First-principles data

Crystal  Space group  Theory  Centre of the most intense infrared absorption band [cm^-1]  Integrated IR intensity (strongest peak) [km/mol]  Total IR intensity [km/mol]  Frequency of the highest polar LO mode [cm^-1]
K$_{2}$LiBO$_{3}$  C2, No. 5  r²SCAN  1148  673  3356  1335
C40 CrSi$_{2}$  P6$_{2}$22, No. 180  r²SCAN  378  2596  6294  512
Ag2GaAlO4  I-4  r²SCAN  771  1201  4314  826
cotunnite-type PbBr2  Pnma  r2SCAN+rVV10 and r2SCAN  51  162  448  151
ZnCo(PO$_{4}$)(OH)  P$\bar{1}$, No. 2  r2SCAN+U and HSE06  3590  882  5829  3612
CsGdS$_{2}$  R$\bar{3}$m, No. 166  r2SCAN+rVV10 and HSE06  171  1139  1462  287
InCrF$_{6}$  R$\bar{3}$, No. 148  r2SCAN+U and HSE06  536  1203  2490  669
Ca$_{3}$MgS$_{4}$  P4/mmm, No. 123  r²SCAN  256  1076  3897  389
Cs$_{2}$HgF$_{4}$  I4/mmm, No. 139  r²SCAN  341  372  1285  383
Cu$_{3}$NbTe$_{3}$Se  R3m, No. 160  r2SCAN+rVV10 and r2SCAN  268  68.5  157  303
Sr5B4TeO14  P4/mnc  r²SCAN  1383  5053  17321  1481
Nd$_{2}$Cu$_{2}$O$_{5}$  Pbam, No. 55  r2SCAN and HSE06  338  776  6217  739
NaMgSb  P4/nmm, No. 129  r2SCAN+rVV10 and r2SCAN  204  351  658  288
Na$_{2}$GeTeO$_{6}$  P$\bar{3}$1c, No. 163  r²SCAN  522  2146  5058  728
olivine-type Ca$_{2}$SiS$_{4}$  -  r²SCAN  531  550  2972  575
Rb$_{3}$OI  P6$_{3}$/mmc, No. 194  r2SCAN+rVV10 and r2SCAN  214  612  1198  305
La$_{2}$NiO$_{4}$  P4$_{2}$/ncm, No. 138  PBEsol+U  237  1757  5863  663
Ba$_{3}$Si$_{2}$P$_{4}$  C2/c, No. 15  r2SCAN+rVV10 and r2SCAN  411  1303  4936  475
MgSO$_{4}$  Pnma, No. 62  r²SCAN  1192  737  3745  1290
Na$_{3}$Ca$_{3}$AlP$_{4}$  P6$_{3}$mc, No. 186  r²SCAN  168  826  4936  435
InSiTe$_{3}$  P$\bar{3}$1m, No. 162  r2SCAN+rVV10 and r2SCAN  356  422  965  364
Ca(BF$_{4}$)$_{2}$  C2/m, No. 12  r²SCAN  967  1472  4959  1284
CH3CoNa3O7P2  No. 11  r2SCAN+rVV10 and HSE06  1063  1191  6338  3776
Ag2InAlSe4  I-4  r2SCAN+rVV10 and r2SCAN  353  652  1585  369
SrZn2P2  P-3m1  r²SCAN  256  1460  2356  321
BiAlTeCl$_{4}$  I$\bar{4}$, No. 82  r2SCAN+rVV10 and r2SCAN  511  480  1839  529
VP2O7  P21  r2SCAN+U and HSE06  982  2229  15370  1266
chalcostibite CuSbS2  Pnma  r2SCAN+rVV10 and r2SCAN  204  638  1332  348
Ga$_{2}$Te$_{3}$  I4$_{1}$md, No. 109  r2SCAN+rVV10 and r2SCAN  174  326  673  261
vacancy-ordered double perovskite K$_{2}$PdCl$_{6}$  Fm$\bar{3}$m, No. 225  r²SCAN  344  364  648  355
Cd2Os2O7  Fd-3m  r2SCAN and HSE06  597  12124  18358  770
V$_{2}$O$_{5}$  Pnma, No. 62  r2SCAN+rVV10 and r2SCAN  677  4820  9264  1104